tetragonal Ir8 Mn1 (I4/mmm); TPSS; theoretical VBM–CBM gap: 0.00 eV
Sb2Ga2SSe5 (P-3m1); r2SCAN+D3(BJ); density ρ: 5.678 g/cm3; average nearest-neighbour interatomic distance: 2.668 angstrom; length of lattice vector a: 3.812 angstrom; Sb-site bond length averaged over the 6 nearest neighbours: 2.803 angstrom
cubic Pt3 Zr1 (Pm-3m), with the lattice vectors of LaPt3; AM05; theoretical VBM–CBM gap: 0.00 eV
tetragonal Ir1 Mo4 (I4/m); hybrid DFT (HSE06) (remark: without LO-TO splitting); highest Γ-point phonon frequency: 242 cm^-1